formula & system & method & remark & per-molecule reaction energy ΔE$_r$ (from the uncoated surface and gaseous reactant, ΔE$_r$ < 0 favorable) [eV] & monolayer formation energy per unit area from the uncoated surface and the gas (negative if favourable) [eV/nm²] \\
\hline
pristine Cu(111) & ordered monolayer of the thiol C11H25NS (R-SH → RS* + ½ H2, R = 11-aminoundecyl), 4.55 molecules per nm², 1 per cell & rev-vdW-DF2 & not checked against measurements; without the metal adatoms that real thiolates bind & -2.08 & -9.5 \\